DFT results

| Compound | Space group | System | Theory | Theoretical energy band gap [eV] |
|---|---|---|---|---|
| Ru$_{2}$AuAl$_{3}$ | P4/mmm, #123 | (110) surface plane, 8.7 Å slab | PBEsol | 0.0 |
| LiCaGaF$_{6}$ | P312, #149 | - | sX-LDA | 9.2 |
| Ta$_{7}$Ir$_{6}$ | R-3m, #166 | (10-11) surface plane, 4.5 Å slab | r2SCAN+SOC | 0.0 |
| Hf$_{3}$NbN$_{4}$ | R-3m, #166 | - | HSE06 | 0.0 |
| BaAuSbTe$_{3}$ | P2$_{1}$/m, #11 | - | HSEsol | 0.7 |
| Hf$_{5}$N$_{4}$ | I4/m, #87 | (100) surface plane, 14.2 Å slab | r2SCAN | 0.0 |
| Ru$_{5}$Ir$_{4}$ | I4/mmm, #139 | (100) surface plane, 12.1 Å slab | HSE06 | 0.0 |
| Y$_{2}$Pd$_{6}$B | R-3m, #166 | (0001) surface plane, 9.3 Å slab | HSE12s | 0.0 |
| CoCu$_{4}$ | - | thin (0001)-oriented layer, slab thickness ca. 10 Å, Miller indices {111} in the underlying cubic lattice, Ru substitution at the outermost Cu positions | HSE06 | 0.0 |
| CoAsO$_{4}$ | Imma, #74 | - | LDA | 1.1 |
| NbPt7 | Fmmm | - | vdW-DF2 | 0.0 |
| SiSbSe3 | R-3 | sheet, 2 layers | MVS | 1.6 |
| KGaTe$_{2}$ | C2/m, #12 | - | HSE06 | 0.3 |
| ZrInSb$_{2}$ | Amm2, #38 | (010) surface plane, 7.9 Å slab | HSE06 | 0.0 |
| MgRh$_{2}$Zn$_{2}$ | P4/mbm, #127 | - | r2SCAN+SOC | 0.0 |
| NaPSe$_{3}$ | C2/m, #12 | (010) surface plane, 7.7 Å slab | PBEsol+D3(BJ) | 1.1 |